formula; functional; remark; ΔG of adsorption at 200 °C and a pressure of 10 Pa, harmonic adsorbate model [eV]; ΔG of adsorption at 300 °C and a pressure of 10 Pa, harmonic adsorbate model [eV]; ΔG of adsorption at 400 °C and a pressure of 10 Pa, harmonic adsorbate model [eV]
Al(C2H5)Br2 adsorbed on Al-terminated Al3Ti(110); rev-vdW-DF2; "this method missed its lab check on binding energies; some starts fell apart, so it may be short-lived"; -0.55; -0.27; 0.00